harmonic transition-state theory on optB88-vdW//rev-vdW-DF2 gives Ti(CH3C(CH2)CH3)Br3* dissociation to TiBr3* and CH3C(CH2)CH3* on Al-terminated Al3Ti(110) (remark: the same calculation in rev-vdW-DF2 missed its lab check on barriers) a log10(kf/s⁻¹) at 200 °C of 8.5, a log10(kf/s⁻¹) at 300 °C of 9.3 and a log10(kf/s⁻¹) at 400 °C of 9.9.
B2GP-PLYP-D3(BJ)//ωB97X-D3(BJ) predicts that the gas-phase ion-pair formation e⁻ + HfMeF3 → HfF3⁺ + CH3⁻ + e⁻ (remark: not checked against measurements) has a thermochemical threshold at 0 K of 11.51 eV.
transition-state theory on rev-vdW-DF2//r2SCAN+rVV10 predicts that the reaction MoOCl4 → MoOCl3* + Cl* on a-Al2O3 (7.2 OH/nm²) (cell footprint 1.11 nm², gas pressure set to 10 Pa) (remark: this method missed its lab check on sticking probabilities; includes a surface proton's move; one patch of a glass that a learned potential made; the product can fall back, so it assumes a further step that takes 1 s; the saddle may be that of another motion; the slab has a lower form; with estimated vibrations) has a log10 of the net turnover frequency in s⁻¹ at 150 °C, neglecting competing reactions of -1.9, a log10 of the net turnover frequency in s⁻¹ at 250 °C, neglecting competing reactions of -3.7, a log10 of the net turnover frequency in s⁻¹ at 350 °C, neglecting competing reactions of -5.3 and a log10 of the net turnover frequency in s⁻¹ at 450 °C, neglecting competing reactions of -6.5.
r2SCAN+rVV10 gives one Ru atom on unsupported 1H-MoS2 monolayer at 2% biaxial tensile strain with a closest pair of S vacancies split between the two faces (remark: this method missed its lab check) an E_sheet + E_free atom − E_sheet+atom at the most stable site of 4.93 eV, a ΔETS for atom permeation, referenced to the gas-phase atom of -3.44 eV, an energy change on moving one Ru atom from the bulk to its most stable site of 1.74 eV, an energy relative to bulk Ru at the transition state for passing through of 3.23 eV, an energy at the most stable site relative to an adatom on the pristine sheet of -1.96 eV and a transition-state energy for passing through the sheet, relative to an adatom on the pristine sheet of -0.47 eV.